{"formula": "Bi1 K1 Sr1", "sg": "P4/nmm", "xc": "PBE", "density [g/cm³]": 3.97, "formation energy with respect to competing phases [meV/atom]": -4, "cohesive energy [eV/atom]": 2.35}
{"formula": "Cu2 S3 Zr1", "sg": "P-3m1", "xc": "r²SCAN", "net magnetic moment μ [μB/atom]": 0.00}